Simulation summary

When zinc on the gallium sublattice at the Ga-core 30° Shockley partial dislocation in cubic GaAs in F-43m, No. 216 (Burgers vector 1/6⟨112⟩, line along ⟨110⟩, glide plane (111), core structure: glide set, with its core atoms paired along the line, one defect per 16.0 Å of line) is calculated with DFT-r2SCAN, the d_min(Zn–X) in bulk, X = any neighboring atom, charge state -1 is 2.43 Å and the q_Löwdin(Zn), bulk, defect charge -1 is 1.26 e.